Calculated properties

monoclinic YScSi3Ge3 [No. 12] by WC (remark: doubtful: it includes the strain energy of another functional's geometry) -> mixing energy relative to Y2Si3Ge3 and Sc2Si3Ge3 in the C2/m structure 15.52 meV per atom
monoclinic Y3ScSi6Ge6 [No. 8] by r2SCAN+SOC (remark: doubtful: it includes the strain energy of another functional's geometry) -> mixing energy relative to Y2Si3Ge3 and Sc2Si3Ge3 in the C2/m structure 5.791 meV per atom